Calculated properties

With BEEF-vdW, we obtain for tetragonal La5MgSc2 [I4mm, #107] a density of states within about 0.4 eV of the Fermi energy of 1.395 states/eV per atom.
Calculations on Au5In9Sn [Cm] with PBEsol yield a density of states within about 0.4 eV of the Fermi energy of 0.334 states/eV per atom.